DFT results

SevenNet-0 (machine-learned potential) predicts that the (100) surface of FeLiP (No. 129) (5.5 Å thick layer) has a surface energy of 1.24 J/m2.